Simulation summary

According to r²SCAN+U, double perovskite WNiCa₂O₆ has a bulk modulus of 160 GPa. At the DFT-r2SCAN level, GaCr₅ in P3̄m1 shows a bulk modulus of 108 GPa. At the DFT-r2SCAN level, TiGeSi in Fdd2 shows a bulk modulus of 135 GPa. According to DFT-r2SCAN, Sc4HfN4 in R-3m has a bulk modulus of 165 GPa. According to DFT-r2SCAN, tetragonal V₂O₅P has a bulk modulus of 178 GPa. At the DFT-r2SCAN level, hexagonal antiperovskite Ba₃SbN in P6₃/mmc shows a bulk modulus of 29 GPa. At the r²SCAN+D4 level, C₆O₃N₆ in P6₃/m shows a bulk modulus of 8 GPa. According to DFT-r2SCAN, C₂H₆TeI₂ (dimethyltellurium diiodide) in C2/c has a bulk modulus of 4 GPa. According to DFT-r2SCAN, SrTeO3 in P21/c has a bulk modulus of 48 GPa. At the DFT-r2SCAN level, AlMg₂Sc in F4̄3m shows a bulk modulus of 58 GPa. At the DFT-r2SCAN level, YLa₃O₆ in R3̄ shows a bulk modulus of 125 GPa. According to r²SCAN+rVV10, SiSe (silicon monoselenide) in Pnma has a bulk modulus of 22 GPa.